With r2SCAN, we obtain for Fe3Pt12Al in P4/mmm a N(EF) with SOC of 0.74 per eV per atom and a cohesive energy including spin-orbit coupling of 5.33 eV per atom. With r2SCAN, we obtain for ScTaAl2 in Pmmm a g(EF) of 0.51 per eV per atom. With r2SCAN, we obtain for ordered NaBr0.2Cl0.8 in R-3m a n(Br 4p) per atom summed over filled states of 5.7, a DOS-weighted average of E − E_VBM over occupied Br 4p states of -0.95 eV, a n(Cl 3p) per atom summed over filled states of 5.8 and a DOS-weighted average of E − E_VBM over occupied Cl 3p states of -1.64 eV. With r2SCAN, we obtain for Sr4Pd3Sn in Pmm2 a calculated band gap including spin-orbit coupling of 0.00 eV. With HSE06, we obtain for LaAu3Sc4O12 in Im-3 a calculated E_gap of 3.5 eV. Calculations on KInBr3 in P-3 with r2SCAN+rVV10 yield a mean Bader atomic volume of potassium of 22.2 Å^3, a mean Bader atomic volume of indium of 21.0 Å^3 and a mean Bader atomic volume of bromine of 40.4 Å^3. Calculations on Cs2Ce2HfS6 in C2/m with r2SCAN+rVV10 yield a total magnetic moment per atom of 0.2 Bohr magnetons per atom. Calculations on YbNi2P2 in I4/mmm with r2SCAN yield an average Bader charge of Yb of 1.47 e, an average Bader charge of Ni of 0.00 e and an average Bader charge of P of -0.73 e.